Calculated properties

Formula	Space group	Case	Method	Result
HP1-SiS2	P21/c	at 8 GPa	HSE06+D3	longest center-to-vertex distance in the Si coordination polyhedron 2.106 angstrom; (V − V$_{0}$)/V$_{0}$ -23.11 %
SiGeN$_{2}$O	P1, no. 1	-	hybrid DFT (HSE06)	longest center-to-vertex distance in the Si coordination polyhedron 1.747 angstrom
ordered Ge$_{0.25}$Si$_{0.75}$	Cmcm, no. 63	-2.25% biaxial strain in the (001) plane	DFT (r2SCAN)	longest center-to-vertex distance in the Si coordination polyhedron 2.379 angstrom; out-of-plane strain normal to (001) 1.157 %
ordered Sn$_{0.25}$Si$_{0.25}$Ge$_{0.5}$	Fmm2, no. 42	-	DFT (r2SCAN)	longest center-to-vertex distance in the Si coordination polyhedron 2.567 angstrom
Ge2Sn5Si	Cmm2	-1.5% biaxial strain in the (001) plane	DFT (r2SCAN)	longest center-to-vertex distance in the Si coordination polyhedron 2.624 angstrom; out-of-plane strain normal to (001) 1.427 %
MnP-type PdSi	Pnma, no. 62	-2.4% biaxial strain in the (100) plane	DFT (r2SCAN)	longest center-to-vertex distance in the Si coordination polyhedron 2.765 angstrom; out-of-plane strain normal to (100) 2.768 %
Zn$_{4}$Si$_{3}$GeN$_{8}$	P1, no. 1	at 6 GPa	DFT (r2SCAN)	longest center-to-vertex distance in the Si coordination polyhedron 1.746 angstrom; (V − V$_{0}$)/V$_{0}$ -2.699 %
Li$_{3}$Ti$_{3}$Ir$_{3}$SnSi$_{2}$	Imm2, no. 44	+2.25% biaxial strain in the (100) plane	hybrid DFT (HSE06)	longest center-to-vertex distance in the Si coordination polyhedron 2.677 angstrom; out-of-plane strain normal to (100) -1.351 %
CoAlSi	P2$_{1}$/m, no. 11	at 9 GPa	DFT (r2SCAN)	longest center-to-vertex distance in the Si coordination polyhedron 2.797 angstrom; (V − V$_{0}$)/V$_{0}$ -5.163 %
CrSi$_{2}$	Fddd, no. 70	+2% biaxial strain in the (001) plane	hybrid DFT (HSE06)	longest center-to-vertex distance in the Si coordination polyhedron 2.585 angstrom; out-of-plane strain normal to (001) -1.734 %
Sn3SiGe4	Pmm2	at 6 GPa	DFT (r2SCAN)	longest center-to-vertex distance in the Si coordination polyhedron 2.527 angstrom; (V − V$_{0}$)/V$_{0}$ -8.036 %
ordered Sn$_{0.5}$Ge$_{0.25}$Si$_{0.25}$	Pmm2, no. 25	at 2 GPa	DFT (r2SCAN)	longest center-to-vertex distance in the Si coordination polyhedron 2.580 angstrom; (V − V$_{0}$)/V$_{0}$ -3.169 %
Si$_{2}$CGe	Pmn2$_{1}$, no. 31	-1.2% uniaxial strain along [010]	DFT (r2SCAN)	longest center-to-vertex distance in the Si coordination polyhedron 2.018 angstrom; average transverse strain 0.512 %
In$_{4}$SiGeS$_{2}$Te$_{4}$	Amm2, no. 38	at 0.5 GPa	DFT-PBEsol	longest center-to-vertex distance in the Si coordination polyhedron 2.324 angstrom; (V − V$_{0}$)/V$_{0}$ -1.138 %
Ba$_{2}$Rh$_{2}$Si$_{3}$Ge$_{3}$	C2, no. 5	-0.75% uniaxial strain along [001]	DFT (r2SCAN)	longest center-to-vertex distance in the Si coordination polyhedron 2.703 angstrom; average transverse strain 0.221 %
SiC	I212121	+1% biaxial strain in the (001) plane	DFT (r2SCAN)	longest center-to-vertex distance in the Si coordination polyhedron 2.229 angstrom; out-of-plane strain normal to (001) -0.745 %